crystal; space group; theory; result
Mg6AgAu3; P2_1/m, No. 11; r²SCAN; resistivity × MFP, worst axis 14.8 ×10⁻¹⁶ Ω m²
YAg2InS4; Imma, No. 74; HSE06; calculated band gap 1.1 eV
MgGa2Ge2; P-3m1, No. 164; r²SCAN; "PDOS(E_F) of gallium 4s orbitals per eV per atom of Ga 0.13; PDOS(E_F) of gallium 4p orbitals per eV per atom of Ga 0.092; PDOS(E_F) of germanium 4s orbitals per eV per atom of Ge 0.045; PDOS(E_F) of germanium 4p orbitals per eV per atom of Ge 0.28"
NpGeBr6; C2/m, No. 12; r²SCAN+rVV10 shifted to the HSE06 gap; "refractive index along the b axis at 589 nm 2.19; refractive index (589 nm, 48° from c) 2.40; refractive index at 589 nm for light polarized at 31° to a 2.95"
RhBr3; C2/m; r²SCAN+rVV10; stiffness coefficient c46 -0.6 GPa
Tl2PuO2Cl4; C2/m, No. 12; r²SCAN+U; "Tl 6s orbital occupancy per atom 1.9; centre of gravity of the occupied Tl 6s states with respect to the top of the valence band -2.69 eV; Tl 6p orbital occupancy per atom 0.5; centre of gravity of the occupied Tl 6p states with respect to the top of the valence band -1.93 eV; Pu 6d orbital occupancy per atom 1.7; centre of gravity of the occupied Pu 6d states with respect to the top of the valence band -3.55 eV"
C6H20BGaO; P-1, No. 2; r²SCAN+rVV10; "stiffness coefficient c45 0.5 GPa; stiffness coefficient c46 0.1 GPa; stiffness coefficient c56 0.2 GPa"
KCaSbI6; P312, No. 149; r²SCAN+rVV10; "m_e* in the ab plane 1.5 m₀; electron effective mass along the c axis 0.77 m₀"